DFT results

r2SCAN+U run on CuBO₂ [I-4m2, No. 119] finished: theoretical VBM–CBM gap = 2.63 eV